Simulation summary

| crystal | symmetry | system | functional | remark | result |
|---|---|---|---|---|---|
| OH/H-terminated AlN(10-10) (one OH on each top-layer Al, one H on each top-layer N) | - | Cl atom (bonded to Hf; one of 4 alike) of intact adsorbed HfCl4, adsorbed at a surface density of 1.08 × 10¹⁴ per cm² | PBEsol ΔSCF on r²SCAN+rVV10 geometries | not checked against measurements; the surface is metastable, as it has a lower form | chemical shift ΔE_b of the chlorine 2p3/2 binding energy relative to chlorine bonded to hafnium in HfCl4 vapour -2.95 eV |
| a shorted capacitor of wurtzite AlN (0001) between Ti-ended TiN(111) electrodes | - | 8 cation planes thick, rock-salt TiN strained to fit the film, abrupt single-domain model | PBEsol with a finer k-mesh on r²SCAN+rVV10 geometries | the same calculation in HSE06 missed its lab check; sensitive to spin | E_C − E_F at the interface that the polarisation points away from 1.81 eV; Φ_n (P pointing toward the interface) 2.10 eV; Φ_p (P pointing away from the interface) 2.42 eV; hole Schottky barrier height with polarization pointing toward the interface 2.14 eV |
| isolated neutral Sc–Ag diatomic system | - | collision: head-on, energy: CM frame, electronic state: lowest found | scalar-relativistic ωB97M-V | not checked against measurements | distance of closest approach at 1 eV 2.034 Å; distance of closest approach at 3 eV 1.862 Å; distance of closest approach at 10 eV 1.597 Å; distance of closest approach at 30 eV 1.337 Å; distance of closest approach at 100 eV 1.052 Å; distance of closest approach at 300 eV 0.816 Å |
| α-cristobalite SiO2(101) with 4.9 single silanols per nm² | - | reaction O-SiH(NMe2)2* + H → O-SiH(NMe2)* + HNMe2 (ligand's removal by a hydrogen atom; following O-H* + SiH(NMe2)3 → O-SiH(NMe2)2* + HNMe2; the grafted Si is bonded to one O of the surface), 1.63 nm² cell | r²SCAN+rVV10 | not checked against measurements; the saddle covers only part of the step | activation barrier relative to the adsorbed state 0.41 eV; ΔE_TS with reactants at infinite separation as reference 0.28 eV; barrier for the back reaction of the adsorbed products 0.04 eV; E_a,overall incl. desorption (largest energy increase from any state to a later one) 0.41 eV |
| bare C54-TiSi2(001) | - | Cl atom (bonded to Ta) of intact adsorbed TaCl5, coverage 0.64 per nm² | PBEsol ΔSCF on r²SCAN+rVV10 geometries | not checked against measurements; the thin slab distorts; the surface is metastable, as it has a lower form; at best metastable, as a reacted form is lower; a charge-transfer final state, so the main line may lie higher | chemical shift ΔE_b of the Cl 2p3/2 photoelectron line against TaCl5 vapour (Cl on Ta, 2.27 Å from its non-hydrogen neighbour) once the substrate's work function before adsorption is added -4.89 eV |
| reaction Ru(tmm)(CO)3(g) + 3 H2(g) → Ru(s) + C2H4(g) + 3 CO(g) + 2 CH4(g) | - | tmm: trimethylenemethane | r²SCAN+rVV10//rev-vdW-DF2 | this method missed its lab check, putting depositions too far uphill | reaction energy (electronic) 0.29 eV; ΔG_rxn (200 °C, each gas at 1 bar) -1.15 eV; ΔG_rxn (300 °C, each gas at 1 bar) -1.50 eV; ΔG_rxn (400 °C, each gas at 1 bar) -1.84 eV |
| e + WHF2 → H + WF2+ + 2e (dissociative ionization, gas phase) | - | - | ωB97M-V//ωB97X-D3(BJ) | not checked against measurements; a ground state's spin is unsure | thermochemical threshold E_th(0 K) 11.16 eV |
| bare NiAl(110) surface | - | MoCl5 adsorbed, 0.92 nm² supercell | r²SCAN+rVV10 | not checked against measurements | E_ads of the molecule (negative = bound) -3.66 eV |
| amorphous In-Zn oxide (In:Zn = 5:1) | - | O atom (bonded to 3 In and 1 Zn at 2.08 to 2.35 Å), defect-free, quenched sample 2 | HSE06 on r²SCAN geometries | such values missed their lab check; a learned potential made the glass; the sign means little, as η is near 1 | ¹⁷O quadrupole coupling constant (C_Q) 2.40 MHz |
| freestanding (001)-oriented Hf0.5Zr0.5O2 thin film 4 cation layers thick, cut from the ferroelectric orthorhombic Pca2_1 phase | - | polar axis ∥ c, alternating Hf/Zr planes, 2 × (O → 2 F) per face per 26 Å², +/− faces from as-cut P | one-shot HSE06 on r²SCAN+rVV10 orbitals and geometries | not checked against measurements; the film left that phase as it relaxed, and what it became depends on the search | surface excess energy per unit area, averaged over the top and bottom surfaces and referenced to the crystal and free HF and H2O at 0 K -1.502 J/m²; relative energy ΔE with the bulk m-phase (P21/c) and isolated HF and H2O at 0 K as reference states -553.2 meV per cation |
| HfO2(-111) (monoclinic phase, bare surface) | - | reaction Hf* + Hacac(g) → Hf(acac)* + H* (on O) at a top Hf atom (originally bonded to 6 O), 1.31 nm² surface cell | RPBE//r²SCAN+rVV10 | not checked against measurements | energy change on ligand uptake -0.90 eV |
| Sc_Al–V_N pair at the 180° domain wall lying in the (11-20) plane of wurtzite AlN | - | IDB in the armchair configuration, complex in the +1 charge state occupying (0.333, 0.667, 0) and (-0.333, 0.333, 0) of the nonpolar parent structure, one every 107 Å² of wall, wall moves with no bowing or kinks allowed | r²SCAN+rVV10 | not checked against measurements; uncorrected for its images' field, which can attract the wall | largest overall uphill energy for the domain wall to get past the defect, easier of the two directions 2.336 eV; overall migration barrier of the domain wall past the defect in the harder direction 2.378 eV |
| H2O adsorbate on a bare β-Ga2O3(010) slab | - | molecularly adsorbed at 0.73 per nm² | rev-vdW-DF2//r²SCAN+rVV10 | the surface is metastable, as it has a lower form | adsorption energy, negative when adsorption is favourable -1.53 eV |
| the gas-phase reaction Zn(NMe2)2 → ZnH(NMe2) + MeN=CH2 | - | - | CCSD(T)//PBE0-D3(BJ) | not checked against measurements | reaction enthalpy change, ΔH_rxn (298 K) 99.0 kJ/mol |
| otherwise H-terminated Ge(001)-2×1 with −1.5% in-plane strain | - | reaction Cl* + H* → HCl(g) (recombinative desorption) with one atom from each of two neighbouring top atoms that aren't dimerised (GeH-Cl and GeH-H), 2.48 nm² surface cell | RPBE//r²SCAN+rVV10 | r2SCAN+rVV10 missed its lab check on barriers; a lower path may exist | activation energy 1.66 eV; barrier for the back reaction of the adsorbed products 1.50 eV |
| 4H-SiC | P63mc | Be on C's site, on the quasi-cubic site of C, net spin 0 μB at charge +4 and 1 μB at charge +3 | r²SCAN | it has rearranged away from the named sites; an unsure charge correction; this method missed its lab check | (4+/3+) charge transition level above the VBM 0.29 eV; (4+/3+) charge transition level below the CBM 2.32 eV |
| gas-phase dissociation Pd(allyl)(NH2)⁻ → Pd(allyl)⁻ (rearranged) + NH2 | - | - | ωB97M-V//ωB97X-D3(BJ) | not checked against measurements | D(0 K) 2.67 eV |
| RhF3 adsorbed on Rh(111) | - | - | rev-vdW-DF2 | this method missed its lab check; some starts fell apart, so it may be short-lived | surface binding energy of the adsorbate, E_b (negative if bound) -3.71 eV; formation energy E_f with respect to solid rhodium and gaseous HF and H2 1.11 eV |
| gaseous SbFCl | - | name: chlorofluoroantimony | binary-encounter-Bethe (BEB) theory on Hartree-Fock orbitals with an ωB97M-V threshold | not checked against measurements | maximum total electron ionization cross section σ_max 7.90 Å²; electron energy at the peak of the ionisation cross section 72 eV |
| N solute occupying an interstice in the Σ9 (114)/[1-10] symmetric tilt GB of bcc Mo | - | 0.21 nm² of boundary per N atom, tensile test along the boundary normal at T = 0 K, in-plane lattice constants held fixed, 36-site bicrystal, shortest in-plane dimension 4.5 Å, boundary separation 14 Å | RPBE | not checked against measurements; too small to tell from the scatter between runs | relative change in theoretical tensile strength from the clean GB 5.6 % |
| isolated neutral Ca–Nb diatomic system | - | lowest-energy state found, separate α and β spatial orbitals | scalar-relativistic MP2 | less sure, as one determinant describes the pair poorly; unlike r2SCAN's | excess of α over β electrons at an interatomic distance of 2 Å 1 |
| lutetium-doped ZrO2, monoclinic P21/c polymorph, 6.25% cation-site substitution, 1.56% of O sites vacant as compensation | - | lattice-matched to the polar phase's (111) plane under +2% biaxial strain, own minimum-energy orientation, cation disorder from a single Zr30Lu2O63 SQS | LDA | not checked against measurements | smallest pseudocubic lattice constant 4.938 Å; length of the middle pseudocubic axis 5.084 Å; largest pseudocubic lattice parameter 5.303 Å |
| amorphous InGaZnO4 generated with a cooling rate of 3 K/ps | - | O atom (bonded to 2 In and 1 Ga; to 2 In and 2 Ga without the defect; 3.84 Å from the defect) at interstitial H (charge -1; as a hydroxyl; nearest metals Ga at 2.4 Å, Ga at 2.4 Å, Zn at 2.5 Å, In at 3.1 Å and In at 3.2 Å) | r²SCAN | such values missed their lab check; a learned potential made the glass; metals trap two of the electrons, and in HSE06 such forms are almost never as stable as charge +1; includes a lasting rearrangement of the glass | ¹⁷O quadrupole coupling constant (C_Q) -4.45 MHz; quadrupolar asymmetry parameter η_Q 0.77 |
| amorphous Al2O3 with 7.2 OH/nm² | - | Mo(CO)6 adsorbed on a full inhibitor layer of CF3COOH (bound by CF3COOH + OH* → C2O2F3* + H2O; 3.6 per nm²), 1.11 nm² supercell | ωB97M-V//r²SCAN+rVV10 | not checked against measurements; one patch of a glass that a learned potential made; the slab has a lower form | E_ads of the molecule (negative = bound) -0.65 eV |